Task: estimate the r²SCAN result for the V(Zn)⁰ defect in Ba₂ZnP₂ (space group Ibam, no. 72).
Answer: vacancy-induced change in total magnetic moment 0.00 Bohr magnetons

Q: What does the study of doping limits (r²SCAN+rVV10, against HSE06's band edges) give for Ga₅As₃Te₃ (space group Pmm2, no. 25)?
A: The n-type pinning energy below the CBM is 0.16 eV and the p-type doping limit above the VBM is -0.79 eV.

Task: estimate the RPBE result for the (20-1) face of Co₃Sn₄ (space group C2/m, no. 12).
Answer: RPBE ΔE_ads(*H) -0.29 eV, CH₃ adsorption energy using the revised PBE functional of Hammer, Hansen and Nørskov 0.74 eV and ΔE_H* − ΔE_CH₃* from RPBE -1.02 eV

Q: What does r²SCAN+rVV10 give for CdAlCl₄ (space group P-1, no. 2)?
A: The incompressibility is 11 GPa.

Q: What does r²SCAN+rVV10 give for Pb4Sn11WTe16 (space group I4/mmm)?
A: The heat of formation is -0.22 eV per atom.

Task: estimate the r²SCAN result for a dilute Rh solute in Nb2C (space group P-3m1).
Answer: Nb-site substitutional solution enthalpy of Rh 1.07 eV, Nb-site substitutional solution enthalpy of Rh at solute saturation 1.76 eV, volume change per Rh atom substituting for Nb -4.1 Å³ and binding energy E_bind of the Rh–vacancy pair (Rh on the Nb sublattice) 1.08 eV

Q: What does GGA-PBEsol give for FeCo₃B₄ (space group Pm, no. 6)?
A: The weighted surface energy of the Wulff shape is 2.984 J/m^2, the area fraction of the dominant facet family in the Wulff shape is 31 %, the degree of flatness of the equilibrium particle shape is 1.08, the elongation of the Wulff shape is 1.1, the sphericity of the Wulff shape is 0.93 and the formation energy ΔE_f for a 5 nm crystallite is -0.275 eV per atom.

Task: estimate the RPBE result for the (0001) face of Co₇Pt (space group P-6m2, no. 187).
Answer: RPBE ΔE_ads(*N) -0.20 eV

Task: estimate the r²SCAN result for the (21-30) face of Sc₄GeN₃ (space group P6₃/mmc, no. 194) (remark: on (21−30), next to Sc).
Answer: r2SCAN E_act for H₂_ads dissociation 0.06 eV and r2SCAN TS energy for H₂ dissociation relative to the gas-phase molecule and clean surface -0.18 eV

Task: estimate the r²SCAN result for La₃Cu₄ (space group Immm, no. 71).
Answer: calculated electronic band gap 0.00 eV

Q: What does r²SCAN give for Fe₃GaSi₂ (space group P2₁2₁2₁, no. 19)?
A: The shear modulus is 106 GPa and the Young's modulus E is 263 GPa.

Q: What does LDA give for Hf₅N₂ (space group C2/c, no. 15)?
A: The heat of formation is -1.27 eV per atom.